DFT results

Task: estimate the DFT-r2SCAN result for Ge2ClF3 (No. 198).
Answer: V/N 18 Å³ per atom